Calculated properties

| crystal | space group | case | functional | remark | result |
|---|---|---|---|---|---|
| α-cristobalite SiO2(101) slab terminated by 4.9 single Si–OH groups per nm² of surface | - | etch step (*O)3SiF + HCOOH(g) → (*O)2SiF(OCHO) + *OH (HCOOH breaking the Si-O back bond), simulation box with 1.63 nm² in-plane area | transition-state theory on HSE06-D3(BJ)//r2SCAN+rVV10 with a ωB97M-V cluster correction | r2SCAN+rVV10 missed its lab check on barriers | log10(r/s⁻¹) for barrier crossing per vacant site from the gas at 1 Torr and 25 °C -11.7; log10(r/s⁻¹) for barrier crossing per vacant site from the gas at 1 Torr and 250 °C -6.1; log10(r/s⁻¹) for barrier crossing per vacant site from the gas at 1 Torr and 600 °C -3.0; log10 k (k in s⁻¹, reaction from the adsorbed state, 25 °C) -10.8; log10 k (k in s⁻¹, reaction from the adsorbed state, 250 °C) -0.8; log10 k (k in s⁻¹, reaction from the adsorbed state, 600 °C) 4.5 |
| dissociation of adsorbed AlH(CH3)2 into Al(CH3)2* and H* on Al-terminated Al3Ta(110) | - | - | optB88-vdW//rev-vdW-DF2 | this method puts whole depositions too far uphill | ΔE_rxn (species adsorbed separately) 0.65 eV |
| Mo(110), with half a layer of O in threefold hollows (2×1) | - | C atom (in C2H5O; bonded to 3 H and C) of reacted Si(OEt)4 (split into C6H15O3Si (on Mo and O) and C2H5O (on Mo)), coverage 0.89 per nm² | RPBE ΔSCF on r2SCAN+rVV10 geometries | its lab check passed, but had no case like this; other products may be lower | binding energy of the C 1s photoemission line (zero at the Fermi level, calibrated using one measured line) 285.00 eV |
| the Σ29 (423)[11-2] symmetric tilt grain boundary in fcc Cu | - | - | PBEsol + Landauer transport | the same calculation in r2SCAN missed its lab check | RA product 0.249 fΩ m²; average electron reflection coefficient 22.0 %; area-normalised Landauer conductance, G/A 0.8816 ×10¹⁵ S/m² |
| 2H-WSe2 | - | substitutional As impurity at the W site (As_W) | HSE06 | this charge state isn't settled | nearest-neighbor As-Se distance (charge state -2) 2.52 angstrom; off-center distance of the As dopant, charge state -2 0.56 angstrom |
| AlNi | Pm-3m | suspended (100)-oriented film, 1.29 nm in thickness,, 9 atomic layers, Al-terminated on both sides, ordered Cl adlayer of 6.1 atoms/nm² on the top surface, T = 300 K, transport along [011] | PBEsol on rescaled r2SCAN geometries | not checked against measurements | ballistic electrical conductance per unit width with a rigid -0.2 eV shift of the Fermi level 15.8 G₀/nm; ballistic electrical conductance per unit width with a rigid -0.1 eV shift of the Fermi level 14.7 G₀/nm; ballistic electrical conductance per unit width with a rigid +0.1 eV shift of the Fermi level 16.0 G₀/nm; ballistic electrical conductance per unit width with a rigid +0.2 eV shift of the Fermi level 15.2 G₀/nm |
| amorphous In-W-O (In:W = 5:1) | - | - | HISS | a learned potential made the glass; not checked against measurements; larger cells give narrower gaps | calculated Eg with tail states 3.72 eV |
| isolated neutral V–Xe diatomic system | - | lowest of the calculated electronic states | scalar-relativistic r2SCAN | - | splitting between the two lowest-energy electron configurations found (R = 2.6 Å) 0.21 eV; splitting between the two lowest-energy electron configurations found (R = 2.8 Å) 0.15 eV; splitting between the two lowest-energy electron configurations found (R = 3 Å) 0.11 eV |
| reaction Al(CH3CH(CH2)CH3)3(g) + Ti(C6H6)2(g) → TiAl(s) + 21/8 CH3C(CH2)CH3(g) + 9/2 CH3CCH(g) | - | - | RPBE//rev-vdW-DF2 | this method missed its lab check, putting depositions too far uphill | electronic reaction energy ΔEr 7.11 eV; ΔG_rxn (200 °C, each gas at 1 bar) 2.16 eV; ΔG_rxn (300 °C, each gas at 1 bar) 1.22 eV; ΔG_rxn (400 °C, each gas at 1 bar) 0.29 eV |
| otherwise H-covered Si(001)-2×1 | - | reaction PH2* + H* → PH* + H2(g) (elimination from an adsorbed fragment; the group's H leaves with the other site's H, and its P atom bonds to that site) at the two atoms of one dimer (Si-PH2 and Si-H), 2.36 nm² cell | RPBE//r2SCAN+rVV10 | not checked against measurements; a spin crossing wasn't calculated | Ea 2.31 eV; reverse activation energy from the adsorbed products 1.27 eV |
| clean TiN(100) surface | - | reaction RuO4 → RuO3* + O* at a full inhibitor layer of N,N-dimethylaniline (bound by PhNMe2 → C8H10N* + ½ H2; 2.2 per nm²), 1.78 nm² of surface per supercell | r2SCAN+rVV10 | an unconfirmed saddle; its electronic state is in doubt | transition-state Bader charge of the reacting Ti atom 2.04 e; transition-state Bader charge of the reacting Ru atom 1.59 e; transition-state Bader charge of the reacting O atom -1.00 e |
| O vacancy at the 180° domain wall on (010) in polar orthorhombic (Pca2₁) HfO2 | - | locally Pbca boundary, tetragonal motif reversed, polar layers not offset, defect with charge 0 at (0.25, 0.75, 0.25) in the paraelectric parent cell, O site in 3-fold coordination, 53 Å² of boundary per defect, boundary motion via O ions crossing the metal-atom plane | PBEsol on r2SCAN+rVV10 geometries | not checked against measurements | Eb (wall step through the defect, easier direction) 0.712 eV; harder-direction activation barrier for a domain-wall step across the defect 0.771 eV; highest overall energy barrier for domain-wall motion past the defect in the easier direction 0.848 eV; highest overall energy barrier for domain-wall motion past the defect in the harder direction 0.863 eV; pristine-wall migration barrier for the same area of wall 0.806 eV |
| amorphous InGaZnO4 | - | O atom (neighbours Ga at 1.88 Å (which has 4 O), Zn at 1.97 Å (4 O), In at 2.06 Å (4 O); 2.78 Å from the defect) at an O vacancy (charge +2; the missing O was bonded to 3 In and 1 Ga; nearest metals Ga at 2.1 Å, In at 2.3 Å, In at 2.4 Å, In at 2.5 Å and Zn at 3.1 Å) | r2SCAN with half a core hole | such values missed their lab check; a learned potential made the glass; includes a lasting rearrangement of the glass | change in oxygen K-edge X-ray absorption onset energy from that of the same atom without the defect -0.47 eV; O K-edge XAS spectral centroid relative to that of the same atom in the absence of the defect 0.00 eV |
| Ag(111) with a terrace F coverage of 3.5 nm⁻² | - | etch step *AgF + *F → AgF2(g) (the Ag is an adatom, and takes F from the terrace), periodic surface cell, 1.15 nm² in area | r2SCAN+rVV10 | not checked against measurements; a lower path may exist; the open-shell product is less sure | overall barrier height with desorption, max(Ej − Ei) for state j after state i 3.74 eV |
| a free-standing (0001) film of 5 cation layers cut from α (corundum, R-3c) Al2O3 | - | indexed on a 4.8 × 4.8 × 13.0 Å cell, bare | one-shot HSE06 on r2SCAN+rVV10 orbitals and geometries | this method missed its lab check; the k-mesh can miss a band edge | ionization energy from the bulk VBM averaged over both surfaces 7.62 eV |
| a free-standing (10-10) film of 6 cation layers cut from wurtzite (P63mc) ZnO | - | 2×1 cell, with 1 NH3 taken up on each face per 34 Å² cell | r2SCAN+rVV10 | not checked against measurements; sensitive to the arrangement of H | average bond length d of NH3 with 1 cation neighbor on the lower-vacuum-level side 2.06 angstrom; ⟨q_Bader⟩ for NH3 coordinated by 1 cation on the lower-E_vac surface 0.09 e; mean M–(μ_3-O) bond distance on the face with the lower vacuum energy level 1.92 angstrom; mean Bader charge on O atoms coordinated by 3 cations on the lower-vacuum-level face -1.25 e; mean M–(μ_4-O) bond distance on the face with the lower vacuum energy level 1.97 angstrom; mean Bader charge on O atoms coordinated by 4 cations on the lower-vacuum-level face -1.26 e |
| the gas-phase protolysis SiCl(CH3)3 + HI → SiI(CH3)3 + HCl | - | - | transition-state theory with Eckart tunneling on PBE0-D3(BJ)//ωB97X-D3(BJ) | the same calculation in ωB97M-V missed its lab check on rates | log10 of the bimolecular rate constant in cm³/(molecule·s) at 100 °C (high-pressure limit) -32.7; log10 of the bimolecular rate constant in cm³/(molecule·s) at 200 °C (high-pressure limit) -28.5; log10 of the bimolecular rate constant in cm³/(molecule·s) at 300 °C (high-pressure limit) -25.8; log10 of the bimolecular rate constant in cm³/(molecule·s) at 400 °C (high-pressure limit) -23.8 |
| a-Ta2O5 slab with 4.7 surface OH per nm² | - | reaction [C4H9S]* + Ru(EtCp)2 → EtCp* + [C4H9S]Ru(EtCp) (Ru(EtCp)2 = bis(ethylcyclopentadienyl)ruthenium) at a full inhibitor layer of butanethiol (bound by BuSH + OH* → C4H9S* + H2O; 3.1 per nm²), cell footprint 1.27 nm², gas pressure set to 10 Pa | transition-state theory on ωB97M-V//r2SCAN+rVV10 | not checked against measurements; from a constrained structure, not a true saddle; one patch of a glass that a learned potential made; the separated products may be too high; the slab has a lower form; with estimated vibrations | log10 of the site-normalised net rate (s⁻¹) at 150 °C, parallel reactions not considered -29.2; log10 of the site-normalised net rate (s⁻¹) at 250 °C, parallel reactions not considered -24.1; log10 of the site-normalised net rate (s⁻¹) at 350 °C, parallel reactions not considered -20.6 |
| gaseous InI3 in the saturated vapor over solid In2I6 | - | molecular crystal, P21/c symmetry, primitive-cell Z = 2, hypothetical structure with the Ga analogue as template | r2SCAN+rVV10//rev-vdW-DF2 | the same calculation in rev-vdW-DF2 missed its lab check on differences between like compounds; melting and decomposition are ignored; the real compound may be bridged, and far less volatile | mole fraction at T(P_vap = 1 Torr) 0.084 |
| 4H-silicon carbide | - | Er replacing C, on the 2a site with 4 Si neighbours at a mean 1.89 Å | DD-RSH-CAM | a further charge may be stable; a charge may not be stable; this method missed its lab check | highest stable charge q 5 e |
| reaction [GaF(OH)(H2O)4]⁺ (octahedral, singlet) → [GaF(OH)(H2O)3]⁺ (trigonal bipyramidal, singlet) in water | - | stoichiometry completed with H₂O(l) | r2SCAN-D4/SMD//B3LYP-D4 with no outer waters | not checked against measurements | change in standard Gibbs free energy at 25 °C 15.7 kJ mol⁻¹ |
| Ru(0001)-p(2×2)-O (θ = 1/4, hcp sites) | - | C atom (bonded to 3 H and C; one of 3 alike) of intact adsorbed tBuOH, surface coverage 0.99 nm⁻² | r2SCAN ΔSCF on r2SCAN+rVV10 geometries | not checked against measurements | initial-state part of the C 1s shift (relative to C bonded to 3 H and C in gaseous tBuOH, after adding the adsorbate-free surface's work function) 1.06 eV |
| Cu2Al3 | P-3m1 | Cu on Al's site paired with one Al vacancy | PBEsol | the same calculation in r2SCAN missed its lab check on diffusion in compounds; its lowest form is Cu vacancy plus 2 × Cu on Al's site; a lower path may exist | activation energy for c-axis migration, measured from the lowest-lying metastable configuration on the path 0.73 eV |
| gaseous RuF2(CO) | - | name: carbonyldifluororuthenium | binary-encounter-Bethe (BEB) theory on Hartree-Fock orbitals with an ωB97M-V threshold | not checked against measurements; Hartree-Fock's electronic state may differ from DFT's | peak electron-impact TICS 8.64 Å²; incident electron energy at maximum ionization cross section 108 eV |
| MgO | - | substitutional Er impurity at the Mg site (Er_Mg), charge state +1, free-carrier scattering neglected | r2SCAN + T-matrix and Boltzmann transport | this method missed its lab check on dopants that give free carriers; the defect's scattering is probably a little low | kL (300 K, defect conc. 1e17 cm⁻³) 53.7 W m-1 K-1; lattice thermal conductivity κL (300 K, 1e18 defects/cm³) 53.4 W m-1 K-1; κ_lat(300 K) at a defect concentration of 1×10¹⁹ cm⁻³ 50.4 W m-1 K-1; kph (300 K, defect conc. 1e20 cm⁻³) 36.8 W m-1 K-1; lattice thermal conductivity at 300 K for a defect concentration of 1 × 10²¹ cm⁻³ 14.4 W m-1 K-1 |
| monoclinic ZrO2 | P21/c | substitutional Fe impurity at the Zr site (Fe_Zr), charge +2, spin 3, about C1 symmetry, nucleus: Zr with 7 O at 2.04 to 2.28 Å, 3.13 Å from the atom with the most spin | HSE06 | - | local spin population from Voronoi analysis 0.001 electrons; s-orbital spin population in the atom's PAW sphere 0.002 electrons; p-orbital spin population in the atom's PAW sphere 0.001 electrons; d-orbital spin population in the atom's PAW sphere -0.001 electrons |
| a 2-atom Mo cluster on bare GaN(10-10) | - | lowest form found, unreacted with the surface | PBEsol | the same calculation in r2SCAN+rVV10 missed its lab check | average adatom–adatom binding energy per atom of the cluster, isolated-adatom reference (positive = attractive) 1.21 eV; E_detach (one atom to an isolated adatom) 2.42 eV; excess energy per atom relative to the bulk metal 2.57 eV; energy released per atom on forming the adsorbed cluster from free gas-phase atoms (positive if exothermic) 4.55 eV |
| Ga-doped polar orthorhombic ZrO2 (Pca2₁) with Ga on 12.5% of cation sites and charge-compensating vacancies on 3.12% of O sites | - | (001) film, 0% biaxial strain, one Zr28Ga4O62 SQS | r2SCAN+rVV10 | not checked against measurements; the polar phase is strongly distorted | calculated E_gap (counting any defect levels) 4.27 eV |
| amorphous Si3N4 film surface with NH2 and NH site densities of 4.3 and 4.3 nm⁻², respectively | - | reaction N-H* + Ru(EtCp)2 → N-Ru(EtCp)* + EtCpH (Ru(EtCp)2 = bis(ethylcyclopentadienyl)ruthenium) at a full inhibitor layer of HCOOH (bound by HCOOH + NH2* → CHO2* + NH3; 4.3 per nm²), less one molecule per cell,, cell footprint 1.16 nm², gas pressure set to 10 Pa | transition-state theory on optB88-vdW//r2SCAN+rVV10 | not checked against measurements; an unconfirmed saddle; its edge-sharing tetrahedra may be unusually reactive; one patch of a glass that a learned potential made; the slab has a lower form; with estimated vibrations | log10 kr (reverse reaction, kr in s⁻¹) at 250 °C 3.9; log10 of the reaction probability per impingement at T = 250 °C -20.8 |
| In-Ga-Zn oxide (amorphous, 3:1:1 metal atomic ratio) | - | O atom (bonded to 3 In at 2.02 to 2.09 Å), quenched structure 4, no defects | r2SCAN | such values missed their lab check; a learned potential made the glass | ¹⁷O QCC (C_Q) 4.08 MHz; quadrupolar asymmetry 0.21 |
| zircon-type HfSiO4 | - | interstitial Ru (Ru_i) | G0W0@r2SCAN + r2SCAN relaxation energies | a lower state may be missing; less sure for a partly filled d or f shell; the host's gap may be too narrow; not converged with the cell's size; not checked against measurements | (−2/0) charge transition level above the VBM 5.56 eV |
| [Ga(C3H5O3)(H2O)4]²⁺(aq) | - | octahedral, singlet, ligand bound by 1 alcohol OH and 1 carboxyl O, protonated at coordinated alcohol O; ligand, in any protonation state: L-lactate | B3LYP-D4/C-PCM with no outer waters | - | maximum harmonic vibrational wavenumber 3789 1/cm |